crystal  case  functional  remark  activation energy from the adsorbed state [eV]  E_TS relative to separated reactants [eV]  energy barrier of the reverse surface reaction, from adsorbed products [eV]  ΔE‡_overall, largest rise from any state to a subsequent one, desorption step included [eV]
α-cristobalite SiO₂(101) terminated by 4.9 non-geminal single silanol groups per nm²  reaction O-H* + SbI3 → O-SbI2* + HI (first ligand exchange), 1.63 nm² simulation cell  ωB97M-V//r2SCAN+rVV10 with a CCSD(T) cluster correction  r2SCAN+rVV10 missed its lab check on barriers; a higher saddle may lie on the way  1.22  0.40  0.36  1.22